Q: What does PBE+D3 give for layered hexagonal AlN (10-10) (11.5 Å thick film)?
A: The VBM depth below vacuum is 4.64 eV.
Measurements on AlN (P63mc) find an ionisation energy of 9.5 eV (air-exposed epitaxial film, unchanged after sputter and anneal, synchrotron ARUPS).

Task: estimate the WC result for a nanosheet of CrMn2O6.
Answer: net magnetic moment μ 0.89 μB per atom

Q: What does r2SCAN give for silver at a substitutional site (Ag(In)) in bcc In (sublattice concentration 1/32) (remark: doubtful)?
A: The DOS within ~0.4 eV of E_F is 0.461 states/eV per atom.

Q: What does PBEsol give for Cs2RbI3 (110) (space group No. 139) (11.3 Å thick film)?
A: The computed band gap is 3.91 eV.

Q: What does GFN1-xTB (tight binding) give for Si7C (space group P-43m)?
A: The polycrystalline longitudinal sound velocity is 8.736 km/s, the v_t (polycrystal) is 4.753 km/s and the elastic Debye temperature θ_D is 592.7 K.

Q: What does PBEsol give for Li4Cd2SiGeO8 (space group No. 6)?
A: The G_VRH is 37.47 GPa, the Hill Young's modulus E_H is 97.72 GPa, the highest Γ-point phonon frequency of the simulation cell is 882.3 1/cm and the ΔE_mix vs. Pmn21 Li2CdGeO4 and Pmn21 Li2CdSiO4 is 1.388 meV atom⁻¹.

Q: What does r2SCAN+SOC give for a germanium atom occupying a silicon lattice site (Ge(Si)) (next to 3 Co, 1 Ni and 1 Si) in HfCoNiSi2 (space group No. 12) (sublattice concentration 1/12) (remark: doubtful: it includes the strain energy of another functional's geometry)?
A: The ΔE_sub is 0.87 eV.

Task: estimate the WC result for WZ GaAs (11-20) (8.0 Å thick film) (remark: doubtful: it includes the strain energy of another functional's geometry).
Answer: surface energy σ 0.60 J m⁻²
In the lab, GaAs (zinc-blende, F-43m) shows a surface energy of 0.86 J/m² ((110) face).

Q: What does PBEsol give for ordered Zr0.5Ti0.5Si (100) (space group No. 31) (5.6 Å thick film)?
A: The nearest-neighbor distance averaged over all atoms is 2.487 Å, the slab thickness between the outermost nuclei is 3.886 Å and the minimum distance between any two atoms is 2.384 Å.

Q: What does PBE+D3(BJ) give for rutile SnO2 (001) (8.0 Å thick film)?
A: The electron affinity (EA) is 5.80 eV.
As measured, SnO2 (P42/mnm) has an electron affinity of 4.9 eV.

Q: What does PBE give for a chlorine atom occupying a sulfur lattice site (Cl(S)) in KAgIn2S4 (space group No. 82) (25% Cl-doped)?
A: The lattice constant c is 8.364 Å, the mean dopant-site bond length (CN = 3) is 2.960 Å and the volume change per atom is -5.125 %.

Q: What does HSE06@PBE give for a sheet of In2GaSe3?
A: The VBM depth below vacuum is 6.35 eV.